First-principles data

crystal & symmetry & system & theory & remark & result \\
\hline
WTiS2Te2 & P-6m2, no. 187 & +1% [11-20] uniaxial strain & rVV10 & - & cell volume per atom 22.8 Å^3/atom \\
Sn2GeSi2 & R-3m & - & r²SCAN & - & calculated bandgap 0.00 eV \\
Ti3MoRu4 & P4/mmm & - & PET-OMat-S (machine-learned potential) & - & formation energy per atom -0.50 eV per atom \\
HgSnS2 & P3m1, no. 156 & +1.5% strain along the [11-20] axis, no transverse cell relaxation & HSE06 & without LO-TO splitting & highest-frequency Γ mode without LO–TO splitting 354 1/cm \\
ordered Mg0.5Cd0.25Zn0.25O & P-4m2, no. 115 & - & optPBE-vdW & without LO-TO splitting & highest-frequency Γ mode without LO–TO splitting 598 1/cm \\
PtRuO4 & Cmmm, no. 65 & (001) biaxial strain, ε = +1.2% & HISS & - & cell volume per atom 10.5 Å^3/atom \\
RhGe2 & I4/mcm, no. 140 & - & optB88-vdW & - & lowest Γ-point phonon frequency excluding acoustic modes (imaginary reported as negative) 89.95 1/cm \\
ZnN6 & P2_1/c, no. 14 & (001) biaxial strain, ε = -1% & HSE06+D3(BJ) & - & calculated bandgap 4.91 eV \\
PtTi2ScN & I4/mcm, no. 140 & - & r²SCAN & - & cell volume per atom 14.4 Å^3/atom \\
MnFePt2 & I-4m2 & - & PET-OMat-S (machine-learned potential) & - & lowest Γ-point phonon frequency excluding acoustic modes (imaginary reported as negative) 107.9 1/cm \\
AlGa2In3P6 & P3m1, no. 156 & - & r²SCAN & - & cell volume per atom 23.0 Å^3/atom \\
IrSi2 & Pnnm, no. 58 & - & r²SCAN & without LO-TO splitting & highest-frequency Γ mode without LO–TO splitting 471 1/cm \\